First-principles data

Within r²SCAN molecular dynamics, the recoil ejection of H from the surface of Si(110):H (one H per top Si atom) plus 1.6 nm⁻² of extra H (single recoil event of 3.901 eV, outermost H knocked outward at 0° to the surface normal, 1 H-Si bond to the substrate, 1.25 nm² supercell at 0 K) is found to have a kinetic energy of the H along the normal (at 2.07 fs) of 2.86 eV, a kinetic energy of the H along the normal (at 4.69 fs) of 1.43 eV, a kinetic energy of the H along the normal (at 8.47 fs) of 0.64 eV and a kinetic energy of the H along the normal (at 13.69 fs) of 0.32 eV.